DFT results

[vdW-DF-cx] (0001) Ir₃V surface [P6₃/mmc, hexagonal], 8.6 Å slab: DOS near EF (about ±0.2 eV) = 0.850 states/eV per atom
[HSE06] Cu₂CsCl₂I [P2₁/m, monoclinic]: theoretical lowest direct band-gap energy E_dir = 3.482 eV
[r²SCAN] GeSnSiC₃ [P1, triclinic] (remark: doubtful: the gap is so narrow that the bands may be inverted): harmonic average of the effective mass of holes over crystal directions = 0.417 mₑ
[r²SCAN] ordered In₀.₃₇₅Ga₀.₁₂₅Al₀.₅N [P3m1, trigonal], neutral Ga self-interstitial, 48 atoms per supercell, pure elements as reference: formation enthalpy = 5.50 eV
[PBEsol+D3(BJ)] Al4P2BiAs [I-4]: effective mass of electrons = 0.24 mₑ
[MACE-MPA-0 (machine-learned potential)] Sn₅Ge₇ [P2, monoclinic], substitutional P impurity at the Ge site (site 4 of 4), 1 in every 14 substituted: substitutional energy = 0.04 eV
[PBEsol] (112̄0) CoFe₆ surface [R3̄, rhombohedral], 5.2 Å slab: surface formation energy = 3.16 J/m^2
[HSE06] ZnBaP, (010) slab, ca. 12 Å thick, in the ordered crystal's own setting, outermost Zn sites occupied by Cu: theoretical Eg = 0.89 eV